At the r2SCAN level, HfCu2 (space group I4/mmm) shows a number of 5d electrons per hafnium atom in filled states of 3.4, a mean energy of the filled hafnium 5d states measured from the Fermi level of -2.75 eV, a number of 3d electrons per copper atom in filled states of 9.6 and a mean energy of the filled copper 3d states measured from the Fermi level of -3.81 eV.